Calculated properties

| Compound | Space group | System | Functional | Strain energy E$_{s}$ [meV per atom] | avg. in-plane stress (+ = tension) [GPa] |
|---|---|---|---|---|---|
| hexagonal Mo$_{3}$NbN$_{4}$ | #187 | +0.5% (0001) biaxial strain | PET-OMat-S (machine-learned potential) | 0.944 | 2.898 |